First-principles data

According to DFT (r2SCAN), the recoil ejection of HfCl from the surface of reconstructed m-HfO₂(001) (initially bare) with 0.9 per nm² of O→2 Cl substitutions (HfCl recoiling as a unit along the outward normal, bound to the surface by 4 Hf–O bonds, its Hf initially 1.77 Å below the uppermost atom, 1.06 nm² supercell at 0 K) (remark: not checked against measurements) has a frozen-fragment dissociation energy for loss of neutral HfCl of 18.76 eV.
According to DFT (r2SCAN), the recoil ejection of SiH from the surface of Si₀.₅Ge₀.₅(100)-(2×1) with one H per dimer atom plus 0.8 additional O per nm² (kick along the outward normal to the group SiH as a whole, which has 1 Si-Si, 1 Si-Ge and 1 Si-O bonds to the surface and whose Si lies 1.38 Å below the highest atom, 1.22 nm² cell at 0 K) (remark: not checked against measurements) has a frozen-fragment dissociation energy for loss of neutral SiH of 8.25 eV.